First-principles data

Crystal & System & Functional & Remark & Result \\
\hline
amorphous HfO2 on amorphous SiO2 & Hf atom (bonded to 6 O at 1.92 to 2.58 Å; 2.2 Å from the defect's centre; 4.7 Å into the amorphous HfO2 from the interface) at an O vacancy (charge +2; 5.5 Å into the amorphous HfO2 from the interface) in a stack & HSE06 ΔSCF & atoms' shifts narrowly missed their lab check; one small model of the interface; the frozen core made Hf's shifts 21% too large in test molecules & Hf 4f chemical shift relative to the same atom in the absence of the defect 0.66 eV \\
monoclinic hafnium dioxide & Ti–O complex (Ti$_{Hf}$–O$_{i}$), charge -2, on the O site with 3 Hf at 2.04 to 2.14 Å, atom: Hf with 8 O at 2.05 to 2.37 Å, 1.9 Å from the defect & r²SCAN ΔSCF & such values missed their lab check, which had only other elements; the frozen core may make Hf's shifts 10 to 20% too large & binding-energy shift of the Hf 4f photoemission peak from its position in the defect-free material -0.59 eV; Hf 4f initial-state CLS vs. defect-free bulk -0.52 eV; screening contribution to the Hf 4f binding-energy shift with respect to the pristine crystal -0.07 eV \\